crystal; symmetry; theory; remark; average In-site bond length (first coordination sphere) [Å]
In2NAs; Cm; r²SCAN; doubtful: the result may have an error that comes from the set-up or the analysis; 2.354